Formula & Space group & System & Method & Remark & Result & measured \\
\hline
LaCuIn3 & I4mm & (100) surface, 4.5 Å film & GAM & doubtful: it includes the strain energy of another functional's geometry & surface energy 0.69 J/m² & - \\
BaSi$_2$ & C2/m & (010) slab, 10.4-Å-thick slab & MS1 & - & density of states within about 0.2 eV of the Fermi level 0.247 states/eV per atom & - \\
Zn$_4$RbP$_3$ & R$\bar{3}$m & Si$_{\mathrm{P}}$ (4-fold site), substitution level 1/12 & r2SCAN meta-GGA & doubtful: the moment doesn't fit the electron count, so bands are partly filled on this k-mesh & net spin moment of the cell 0.556 μB; largest spin moment on one atom 0.107 μB & - \\
PdRuZr$_2$ & P4/mmm & - & HSE06 hybrid DFT & - & density of states within about 0.4 eV of the Fermi level 0.654 states/eV per atom & - \\
PdBaGe & P2$_1$3 & (110) slab, 14.3-Å-thick slab & TASK & - & work function 1.63 eV & - \\
NbW2S3Se3 & P3m1 & neutral W vacancy (site 2 of 2), 36-atom cell & r2SCAN+rVV10 & - & mean outward shift of the defect site's first shell of neighbours 0.018 Å; largest shift of a host atom 0.173 Å & - \\
RhSbS$_3$ & - & atomically thin sheet & DFT-LDA & - & ionization potential 5.08 eV & - \\
AlFeLa$_2$O$_6$ & I4/m & (100) slab, 10.8-Å-thick slab & r2SCAN meta-GGA & not the ground state & surface energy 1.20 J/m² & - \\
InY$_5$Te$_4$ & - & film with its surfaces parallel to the (001) planes, ≈9-Å-thick layer, indices in the ordered crystal's lattice basis & HSE06 hybrid DFT & - & computed band gap 0.00 eV & - \\
Sb2Se2Te & R-3m & - & r2SCAN+rVV10 & - & lattice constant a 4.116 Å; lattice constant c 29.77 Å & a = 4.105 Å (tetradymite type) \\
AlCo$_2$Ru & - & film with its surfaces parallel to the (110) planes, approximately 8 Å thick, with Ga on the outermost Al sites & HSE06 hybrid DFT & doubtful & work function 4.77 eV & - \\
SnTi$_2$ZrSe$_8$ & P2 & - & r2SCAN+D3(BJ) & - & energy of formation -1.10 eV per atom & - \\
TaCa$_3$N$_3$ & Cmcm & - & r2SCAN meta-GGA & - & lattice constant a 8.744 Å; lattice constant b 10.64 Å; lattice constant c 5.137 Å & - \\
PbSnS3 & Pnma & (010) surface, 7.8 Å film & HISS & - & computed smallest direct gap 3.470 eV & bulk PbSnS3 (orthorhombic, Pnma): band gap = 1.05 eV \\
Co$_3$AsO$_8$ & R$\bar{3}$m & Bi$_{\mathrm{As}}$, substitution level 1/4 & rev-vdW-DF2+U & - & density of states within about 0.4 eV of the Fermi level 0.439 states/eV per atom; spin polarisation near the Fermi level 16.36 %; net spin moment of the cell 25.16 μB; largest spin moment on one atom 2.681 μB & - \\
ZrHfN$_2$ & P$\bar{6}$m2 & - & rMS-RPBEl & - & density of states within about 0.4 eV of the Fermi level 0.248 states/eV per atom & - \\
Na$_6$S$_2$O$_9$ & I4/mmm & N$_{\mathrm{O}}$ (6-fold site), substitution level 1/18 & r2SCAN meta-GGA & - & lattice constant a 6.820 Å; lattice constant c 9.623 Å; mean distance from the doped site to its 6 nearest neighbours 2.355 Å; change in volume per atom 1.346 % & - \\
Ba2GeNAs & P21/m & (010) surface, 6.3 Å film & DFT (PBEsol) & - & computed band gap 0.25 eV & - \\
FrLuSe2 & R-3m & (11-20) surface, 4.1 Å film & DFT (PBEsol) & - & surface energy 0.32 J/m² & - \\
Bi₂Au₃KRb₂ & R3̄m & neutral rubidium-on-potassium antisite, 32-atom cell, from the pure elements & MACE-MPA-0+D3(BJ) (machine-learned potential) & - & defect formation energy -0.11 eV & - \\
Ni$_5$Pt$_6$P & Immm & (001) slab, 5.7-Å-thick slab & HSE06 hybrid DFT & - & density of states within about 0.2 eV of the Fermi level 0.340 states/eV per atom; spin polarisation near the Fermi level -23.54 %; largest spin moment on one atom 1.378 μB & - \\
La2Sc & - & (110) film, about 10 Å thick & PBEsol+SOC & - & work function 2.95 eV & - \\
OsSr$_2$H$_6$ & Fm$\bar{3}$m & Vac$_{\mathrm{Os}}^{×}$, pure-element reservoirs, 72-atom supercell & r2SCAN meta-GGA & - & defect formation energy 6.65 eV & - \\
ZrSiS$_4$ & P2/m & - & rVV10 & - & bulk modulus 40 GPa & - \\
Bi$_4$GaIn$_3$Ba$_4$ & P3m1 & - & r2SCAN meta-GGA & - & mean electron mass 0.45 electron masses & - \\
LaGe$_5$ & Immm & Sn$_{\mathrm{Ge}}$ (10-fold site), substitution level 1/20 & HISS & - & density of states within about 0.4 eV of the Fermi level 0.324 states/eV per atom & - \\
β-InSe & P6$_3$/mmc & C$_{\mathrm{Se}}$, substitution level 1/16 & rVV10 & - & computed gap between filled and empty levels 0.024 eV & - \\
monoclinic fergusonite NbLuO$_4$ & - & - & r2SCAN meta-GGA & - & energy of formation -3.43 eV per atom & - \\
CuYO$_3$ & Pnma & (100) slab, 9.3-Å-thick slab & HSE12 & doubtful: it includes the strain energy of another functional's geometry & surface energy 1.05 J/m² & - \\
MgNbGa2 & P4/mmm & Zn substituting for Mg, 1 in 8 & r2SCAN+rVV10 & - & substitution energy -0.08 eV & - \\
Mo$_3$Mg$_2$O$_8$ & P6$_3$mc & Ge$_{\mathrm{O}}$ (next to 2 Mg and 2 Mo), substitution level 1/16 & DFT (PBEsol) & doubtful: the cell's symmetry or starting geometry may have kept it from a lower structure & substitution energy 5.94 eV & - \\
cubic GaV$_4$Se$_8$ & - & (001) slab, 5.0-Å-thick slab & r2SCAN meta-GGA & doubtful & ionization potential 5.15 eV & - \\